[r2SCAN] amorphous oxide with a metal composition of In:Ga:Zn = 1:2:1, O atom (bonded to 3 Ga; 2.05 Å from the defect) at an O vacancy (charge 0; the missing O was bonded to 1 In and 3 Ga; nearest metals Ga at 1.4 Å, In at 2.0 Å, Ga at 2.3 Å, Ga at 2.6 Å and Ga at 3.5 Å) (remark: such values missed their lab check; a learned potential made the glass): C_Q (e²qQ/h) of ¹⁷O = 5.77 MHz, electric-field-gradient (EFG) asymmetry η = 0.29
[r2SCAN] amorphous In-Ga-O with In:Ga = 1:2, O atom (bonded to 2 In and 1 Ga; 3.10 Å from the defect) (the lower in coupling of 2 such) at an O vacancy holding one H (charge -1; as H on metal; the missing O was bonded to 1 In and 2 Ga; nearest metals Ga at 1.8 Å, In at 2.1 Å, Ga at 2.4 Å, In at 3.0 Å and Ga at 3.6 Å) (remark: such values missed their lab check; a learned potential made the glass; it may ionize in a larger cell; metals trap two of the electrons, and in HSE06 such forms are almost never as stable as charge +1): C_Q (e²qQ/h) of ¹⁷O = 5.13 MHz, electric-field-gradient (EFG) asymmetry η = 0.30
[r2SCAN] Al_Ti at the (101) twin boundary in C54 TiSi2, Γ = 1/0.80 atoms/nm², orthorhombic axes labelled so that a < b < c (remark: not checked against measurements; the host has moments that may be an artifact): Rice-Wang ΔW_sep per solute, most favorable free-surface site on either side of the fracture (< 0 embrittling) = -1.56 eV, ΔW_sep (solute at its lowest-energy fracture-surface site) = -0.31 J m-2, fracture-surface segregation energy, lowest over the sites of both surfaces, relative to substitutional solute in bulk TiSi2 (negative = attractive) = -1.78 eV
[r2SCAN] NaCl-type AlN with 8.33% Li and 16.7% Ti substitution on the cation sublattice, 0 GPa, Al36Ti8Li4N48 quasirandom supercell, single configuration (remark: the same calculation in r2SCAN+rVV10 missed its lab check): energy difference from the wurtzite phase, E − E_wurtzite = 155.6 meV per formula unit
[rev-vdW-DF2//r2SCAN+rVV10] α-cristobalite SiO2(101) surface with 4.9 NH2/nm², reaction N-H* + ZrCp(NMe2)3 → N-Zr(C5H5)(NMe2)2* + HNMe2 (first ligand exchange), calculated in a cell of 1.63 square nanometers (remark: r2SCAN+rVV10 missed its lab check on barriers; the surface is metastable, as it has a lower form): barrier height ΔE‡ referenced to the adsorbed reactant state = 0.47 eV, transition-state energy relative to the separated reactants = -0.34 eV, reverse energy barrier from the product state before desorption = 0.46 eV, overall activation energy (maximum energy increase from any state to any later state, including desorption) = 0.47 eV
[LAK on r2SCAN geometries] amorphous oxide with a metal composition of In:Ga:Zn = 1:4:1, In atom (with a share of the trapped electrons; neighbours O at 2.07, 2.18, 2.34 and 2.47 Å; nearest metal Ga at 2.64 Å; 1.81 Å from the defect) at an O vacancy (charge 0; the missing O was bonded to 1 In, 1 Ga and 1 Zn; nearest metals Ga at 1.5 Å, In at 1.8 Å, Zn at 2.5 Å, Ga at 3.3 Å and Ga at 3.5 Å) (remark: such values missed their lab check, which had only other elements; a learned potential made the glass): ¹¹⁵In quadrupole coupling C_Q (eQV_zz/h) = -381 MHz, electric-field-gradient (EFG) asymmetry η = 0.68
[ωB97M-V/C-PCM//B3LYP-D4] SiH3-SiH3 + F⁻ in water, Si-Si bond cleavage (cluster model of silicon), no additional explicit H2O molecules, 1 mol/L etchant, associative route (remark: this method missed its lab check; the change with temperature is unreliable; rough, as its top isn't a saddle; with so few waters the barrier may be far off): log10 of the pseudo-first-order Eyring rate constant per bond in s⁻¹ at 80 °C and 1 mol/L etchant = 7.6
[PBEsol ΔSCF on r2SCAN+rVV10 geometries] AlN(10-10) slab with each top Al terminated by a single OH and each top N by a single H, C atom (bonded to 3 H and In; one of 3 alike) of intact adsorbed InMe3, θ = 1.08 nm⁻² (remark: its lab check passed, but had no case like this; the surface is metastable, as it has a lower form): C 1s BE (vs. E_vac of the adsorbate-free surface, one-point calibration to experiment) = 287.94 eV
[ωB97X-D3(BJ)] reaction of In(CH3)2Cl with HCl to form In(CH3)Cl2 and CH4 in the gas phase: d(In–Cl) of the new bond in the first product = 2.31 Å, Mayer bond order (MBO) of the newly formed In–Cl bond in the first product = 1.00, charge on In in the first product from Hirshfeld population analysis = 0.64 e, d(H–C) of the new bond in the second product = 1.10 Å, Mayer bond order (MBO) of the newly formed H–C bond in the second product = 1.00
[optB88-vdW//rev-vdW-DF2] reaction (CH3)2NNH2* → N(CH3)2* + NH2* on Ir(111) precovered with 2.5 Me-amd per nm², 1.61 nm² cell, Me-amd: N,N'-dimethylacetamidinate (remark: the same calculation in rev-vdW-DF2 missed its lab check on clean surfaces' barriers; any barrier to entering the layer is left out): transition-state energy referenced to the vapour-phase reactant = -0.90 eV
[one-shot HSE06 on r2SCAN+rVV10 orbitals and geometries] unsupported (101) nanosheet comprising 10 cationic layers of orthorhombic Pca21-HfO2, polar along c, both faces bare (remark: not checked against measurements; it may have no barrier to the lower form; only metastable; the k-mesh can miss a band edge): E_vac − E_CBM(bulk) at the positive polar face = -0.35 eV
[HSE06-D3(BJ)//r2SCAN+rVV10] NiCl2(10-14) with one added NiCl2 unit, reaction Ni* + 2 Cl* + H2(g) → NiHCl(g) + HCl(g) at the added Ni atom (originally bonded to 4 Cl), simulation cell with a 1.44 nm² cross-section parallel to the surface (remark: r2SCAN+rVV10 missed its lab check on which materials etch; its electronic state is in doubt): overall reaction energy per atom removed = 2.91 eV
[r2SCAN on HSE06 geometries] MgO in Fm-3m, complex of a vacant Mg site and Na incorporated on the Mg sublattice (VMg–NaMg), charge -1, spin 1, about C2v symmetry, nucleus: Mg with 6 O at 2.02 to 2.17 Å, 2.17 Å from the atom with the most spin, mean of 2 alike (remark: the isotropic part lacks core polarization): isotropic part of the ²⁵Mg hyperfine tensor = 2.10 MHz, ²⁵Mg axial hyperfine parameter b (A∥ = a + 2b) = -0.40 MHz
[r2SCAN+rVV10] polar orthorhombic (Pca21) Hf0.25Zr0.75O2 with Sr on 6.25% of the cation sites and compensating vacancies on 3.12% of the O sites, stress-free, one quasi-random Zr23Hf7Sr2O62 cell: volume per cation site = 34.22 Å³, mean polar displacement of the anions from their fluorite sites = 0.279 Å
[PBEsol (partly with r2SCAN force constants) + T-matrix] zinc-blende InAs in F-43m, F incorporated on the As sublattice (FAs), neutral, F relaxed off-center, resembling a vacancy-interstitial pair (remark: not checked against measurements; the host's gap nearly or wholly closes in this functional; rough, as an atom is too loosely held to be harmonic): lowest frequency of resonant phonon scattering, identified from phase shifts, sharp or broad = 0.94 THz
[HSE06 (relaxed in HSE06)] interstitial O2 in an amorphous In–Ga–Zn oxide with atomic ratio In:Ga:Zn = 2:1:1, mean of sites neighboring voids, εF at the CBM, chemical potential set by O2 gas (remark: a learned potential made the glass; not checked against measurements, and a related check on crystals missed; without dispersion): E_form, charge state -2 = -0.01 eV
[PBE0-D3(BJ)//ωB97X-D3(BJ)] the gas-phase dissociation SeH(NiPr2) → Se(NiPr2) + H (remark: not checked against measurements): 0 K bond dissociation energy = 2.50 eV
[HSE06 on r2SCAN geometries] amorphous In-Ga-Zn oxide (In:Ga:Zn = 2:3:1), O atom (bonded to 1 In, 1 Ga and 1 Zn at 1.94 to 2.15 Å), defect-free, quenched sample 5 (remark: such values missed their lab check; a learned potential made the glass): C_Q (e²qQ/h) of ¹⁷O = 4.26 MHz
[PBEsol ΔSCF on r2SCAN+rVV10 geometries] hydroxylated (0001) surface of hexagonal La2O3 with 10.0 OH groups per nm², surface O atom (bonded to H and 3 La; donating an H bond to F; 0.2 Å below the adsorbate-free surface's top heavy atom) beside reacted ClF3 (split into ClF2 (on La) and F (on La)), θ = 0.83 nm⁻² (remark: its lab check passed, but had no case like this; one of several forms of this termination; the surface is metastable, as it has a lower form; other products may be lower; a little less sure, as it converged slowly): O 1s BE (vs. E_vac of the adsorbate-free surface, one-point calibration to experiment) = 533.94 eV
[HSE06 on r2SCAN geometries] amorphous oxide with a metal composition of In:Ga:Zn = 3:2:1, O atom (bonded to 2 In and 1 Ga; 2.87 Å from the defect) at an O vacancy holding one H (charge -1; as H on metal; the missing O was bonded to 1 In and 2 Ga; nearest metals Ga at 1.8 Å, In at 2.4 Å, Ga at 2.8 Å, In at 3.4 Å and Ga at 3.5 Å) (remark: such values missed their lab check; a learned potential made the glass; it may ionize in a larger cell; metals trap two of the electrons, and in HSE06 such forms are almost never as stable as charge +1): C_Q (e²qQ/h) of ¹⁷O = 5.96 MHz
[HSE06] 4H-SiC, complex of a F interstitial defect and B incorporated on the Si sublattice (F(i)–B(Si)), 4H polytype, charge -1, spin 1/2, on the quasi-cubic site of Si, about C1 symmetry, nucleus: B with 1 F at 1.39 Å and 3 C at 1.71 to 1.72 Å, part of the defect, 3.22 Å from the atom with the most spin (remark: this charge is never the stable one; in a test radical the isotropic part was over 25% off the all-electron value): principal ¹¹B hyperfine coupling constant of smallest magnitude = 0.54 MHz, intermediate-magnitude principal value of the ¹¹B hyperfine tensor = 0.68 MHz, ¹¹B hyperfine tensor eigenvalue of largest magnitude = 8.09 MHz, core-polarization correction to the ¹¹B Fermi-contact hyperfine coupling = -2.18 MHz
[optB88-vdW//rev-vdW-DF2] elementary step HCOOH* → HCO* + OH* on Ru(0001) at an Cl precoverage of 5.9 nm⁻², 1.02 nm² of surface per periodic cell (remark: the same calculation in rev-vdW-DF2 missed its lab check on clean surfaces' barriers; the barrier may be too high, as the path starts above the reactants' lowest state; any barrier to entering the layer is left out): transition-state energy referenced to the vapour-phase reactant = -0.05 eV
[PBEsol] AlAs in F-43m, pure shear stress on the (110) plane in the [001] direction: true stress in shear at 1.4% strain = 0.73 GPa, true stress in shear at 3.5% strain = 1.81 GPa, true stress in shear at 7% strain = 3.62 GPa, true stress in shear at 10.5% strain = 5.44 GPa, true stress in shear at 14% strain = 7.26 GPa, true stress in shear at 17.5% strain = 9.10 GPa
[r2SCAN] h-BN-like layered hexagonal BeO (layers held flat), variable-cell relaxation to zero stress: a-axis lattice parameter = 2.680 Å, lattice constant c = 5.431 Å